r2SCAN with spin–orbit coupling gives Hf3Ni2Si3 (space group Cmcm) (r2SCAN structure, axes a < b < c) a ballistic conductance per area (across the (001) plane) of 0.420 ×10¹⁵ S/m², a ballistic conductance per area (across the (100) plane) of 0.310 ×10¹⁵ S/m², a ballistic conductance per area (across the (010) plane) of 0.446 ×10¹⁵ S/m², a ballistic conductance per area (across the (110) plane) of 0.340 ×10¹⁵ S/m², a ballistic conductance per area (across the (101) plane) of 0.326 ×10¹⁵ S/m² and a ballistic conductance per area (across the (011) plane) of 0.436 ×10¹⁵ S/m². ωB97X-D3(BJ) gives gaseous InEt2Cl⁻ (doublet, anion of: chlorodiethylindium) a Hirshfeld charge on the In atom of 0.16 e, a Hirshfeld charge on each ethyl ligand of -0.35 e, a Hirshfeld charge on the Cl atom of -0.47 e, a Hirshfeld spin population on the In atom of 0.71, a Hirshfeld spin population on each ethyl ligand of 0.12 and a Hirshfeld spin population on the Cl atom of 0.04. PBE0-D3(BJ)//ωB97X-D3(BJ) predicts that gaseous AsH2(OH) (name: hydroxyarsine) (remark: not checked against measurements; more diffuse functions might bind the anion more; the ion is at best metastable) has an adiabatic electron affinity of -0.33 eV and an anion vertical detachment energy of 0.27 eV. ωB97X-D3(BJ) gives the reactant complex of the gas-phase reaction Hf(CH3)2Cp2 + SiF(OH)(OSiH3)2 → Hf(OSiF(OSiH3)2)(CH3)Cp2 + CH4 (singlet; second reactant: a molecular model of a silanol beside a fluoride; surface modeled: silica) a H-C distance (bond that the reaction forms) of 2.11 Å and a H-C Mayer bond order (bond that the reaction forms) of 0.11. r2SCAN-D4//ωB97X-D3(BJ) gives gaseous PtCl3 (name: platinum trichloride) (remark: not checked against measurements) a vertical ionization energy of 9.90 eV, an adiabatic ionization energy of 9.65 eV, a vertical electron affinity of 3.65 eV, an adiabatic electron affinity of 3.82 eV and an anion vertical detachment energy of 3.90 eV. r2SCAN on r2SCAN+rVV10 geometries gives a surface Ru atom (bonded to 4 H and 9 Ru; 0.1 Å above the adsorbate-free surface's top heavy atom) beside adsorbed atomic H on Ru(0001), with a full layer of H in fcc hollows (coverage 0.99 per nm²) a Bader charge of Ru (ground state) of 0.18 e and a Bader charge of Ru (with the core hole, counting its charge) of -0.17 e. a collision-limit estimate on PBE0-D3(BJ) gives the gas-phase reaction ZrCl3(NEt2) → ZrCl2(NEt2) + Cl (remark: not checked against measurements) a log10 of an upper bound on the high-pressure rate constant in s⁻¹ (200 °C) of -36.3, a log10 of an upper bound on the high-pressure rate constant in s⁻¹ (300 °C) of -27.0 and a log10 of an upper bound on the high-pressure rate constant in s⁻¹ (400 °C) of -20.4. B2GP-PLYP-D3(BJ)//ωB97X-D3(BJ) gives gaseous SiF(OH)3 (name: fluorotrihydroxysilane) (remark: not checked against measurements) a vertical ionization energy of 12.39 eV and an adiabatic ionization energy of 11.46 eV. PBE0-D3(BJ)//ωB97X-D3(BJ) predicts that the gas-phase dissociative electron attachment e⁻ + InMe2(NMe3) → InMe(NMe3) + CH3⁻ (remark: not checked against measurements) has a thermochemical threshold energy at 0 K of 1.36 eV. r2SCAN+rVV10 gives a vacuum-separated HfO₂ (101) slab containing 8 cation planes and constructed from the non-centrosymmetric orthorhombic structure (space group Pca2_1) (polar axis [001], (1×2) surface cell of 73 Å² with 3 × (F⁻ adsorbed on the P+ surface, F substituted for O on the P− surface)) (remark: not checked against measurements) a mean bond length of F bound to 1 cation (at the polarization's negative face) of 1.92 Å, a mean Bader charge of F bound to 1 cation (at the polarization's negative face) of -0.70 e, a mean bond length of F bound to 2 cations (at the polarization's negative face) of 2.14 Å, a mean Bader charge of F bound to 2 cations (at the polarization's negative face) of -0.77 e, a mean bond length of O bound to 2 cations (at the polarization's negative face) of 2.01 Å and a mean Bader charge of O bound to 2 cations (at the polarization's negative face) of -1.31 e. rev-vdW-DF2 gives SiClF₂ adsorbed on the (110) facet of Mo₅Si₃ with Si as the terminating layer a shortest bond from adsorbate Si to surface Mo of 2.46 Å, a shortest bond from adsorbate Cl to surface Mo of 2.66 Å, a longest F-Si bond length within the adsorbate of 1.62 Å and a Si-Cl bond length within the adsorbate of 2.17 Å. PBEsol predicts that Ti,C-codoped wurtzite Al₀.₇₅Sc₀.₂₅N with 8.33% of the cation sites occupied by Ti and 8.33% of the anion sites by C (cell and ions relaxed to zero stress, single Al₃₂Sc₁₂Ti₄C₄N₄₄ SQS cell) (remark: not checked against measurements) has a lattice constant a of 3.270 Å and a lattice constant c of 4.933 Å. r2SCAN with semicore states predicts that an O atom (bonded to 3 In and 1 Ga at 1.90 to 2.44 Å) in a-In-Ga-O (cation ratio In:Ga = 2:1) (quenched structure 1, no defects) (remark: such values missed their lab check; a learned potential made the glass) has a quadrupole coupling C_Q of ¹⁷O of -2.62 MHz. CCSD(T)//ωB97X-D3(BJ) predicts that the gas-phase dissociation HfEtCl3 → HfEtCl2 + Cl (remark: not checked against measurements) has a bond dissociation energy at 0 K of 5.43 eV. HSE06-D3(BJ)//r2SCAN+rVV10 gives butanethiol adsorbed on hydroxylated rutile SnO2(110), with 4.7 terminal OH and 4.7 bridging OH per nm² (1.29 nm² supercell) (remark: not checked against measurements; sensitive to the slab's thickness) a molecular adsorption energy (negative if bound) of -0.71 eV. RPBE predicts that the bcc W(001)/W(001) interface with 8.3 × 10¹⁴ N atoms/cm² between the two sides (stacking from bottom to top, close-packed rows parallel) (remark: the same calculation in r2SCAN missed its lab check; an idealized interface) has a work of separation (at the weakest cut) of 3.99 J/m². r2SCAN predicts that Wᵢ diffusion in nickel monosilicide (NiSi) (space group Pnma) (cell setting with b < a < c) has a Bader charge of W (in the lowest state) of 0.15 e, a magnetic moment of W (in the lowest state) of 0.0 μB, a relaxation volume (in the lowest state) of 20.7 Å³, a shortest W-Si distance (in the lowest state) of 2.39 Å and a shortest W-Ni distance (in the lowest state) of 2.73 Å. r2SCAN with spin–orbit coupling + Boltzmann transport with a constant mean free path predicts that Al₂Au₃Sr (space group Pnma) (r2SCAN-optimized geometry with lattice parameters b < c < a) (remark: the same calculation in r2SCAN missed its lab check; a component's sign depends on the scattering that is assumed) has an ordinary weak-field Hall coefficient at 295 K (negative if electron-like) (field along a) of -3.65 ×10⁻¹⁰ m³/C, an ordinary weak-field Hall coefficient at 295 K (negative if electron-like) (field along b) of -4.58 ×10⁻¹⁰ m³/C, an ordinary weak-field Hall coefficient at 295 K (negative if electron-like) (field along c) of -10.1 ×10⁻¹⁰ m³/C and an ordinary weak-field Hall coefficient at 295 K (negative if electron-like) (averaged over directions) of -6.11 ×10⁻¹⁰ m³/C. r2SCAN predicts that an O atom (bonded to 3 Ga; 3.85 Å from the defect) at interstitial H (charge -1; as a hydroxyl; nearest metals Ga at 2.6 Å, Ga at 2.6 Å, Ga at 2.8 Å, Ga at 2.8 Å and Ga at 2.9 Å) in amorphous Ga2O3 (remark: such values missed their lab check; a learned potential made the glass; metals trap two of the electrons, and in HSE06 such forms are almost never as stable as charge +1) has a quadrupole coupling C_Q of ¹⁷O of 6.15 MHz and a field-gradient asymmetry η of 0.30. rev-vdW-DF2//r2SCAN+rVV10 gives the etch step *Zn + *OH + HF(g) → *Zn-F + H2O(g) (HF turning OH into H2O) on hydroxylated wurtzite ZnO(0001), with 5.6 bridging OH per nm² (1.08 nm² surface cell) (remark: not checked against measurements; the polar slab has an unscreened field) a reaction energy (from the separated reactants to the separated products) of -0.37 eV and a reaction energy (from the separated reactants to the separated products, at the best site found) of -0.47 eV. CCSD(T)//ωB97X-D3(BJ) gives the gas-phase ion-pair formation e⁻ + PMe2(SMe) → PMe2⁺ + SMe⁻ + e⁻ (remark: not checked against measurements) a thermochemical threshold energy at 0 K of 8.99 eV. CCSD(T)//PBE0-D3(BJ) predicts that the gas-phase reaction Al(C2H5)2(CH3) → AlH(C2H5)(CH3) + C2H4 (remark: the same calculation in ωB97M-V missed its lab check on main-group barriers) has an activation enthalpy at 298 K (one step) of 128.9 kJ/mol. DD-r2SCAN predicts that Fe_Si in alpha-quartz silicon dioxide (space group P3₂21) (overall spin moment 5 μB when the defect charge is -1, 4 μB when it is -2) (remark: such barriers missed their lab check, and real ones can be far lower) has a classical capture barrier from the configuration-coordinate curves (electron capture at charge -1) of 0.03 eV and a Marcus capture barrier (electron capture at charge -1) of 0.02 eV. PBEsol on rescaled r2SCAN geometries gives P trapped at a vacancy of Al in TiAl (space group P4/mmm) (P next to 8 Ti and 4 Al, including the vacancy's formation, P taken from P2 gas, removed Al referred to the pure element) (remark: not checked against measurements; run without spin, though r2SCAN would give the crystal moments) a solution energy (without zero-point energy) of -1.86 eV and a solution energy (with zero-point energy from r2SCAN) of -1.85 eV.